Calculated properties

Calculations on CrTaS2Se2 in P3m1 with optB88-vdW yield a volume of 19.8 Å³/atom.

With AM05, we obtain for orthorhombic Cd3PAs in Cmme, no. 67 a volume of 24.6 Å³/atom.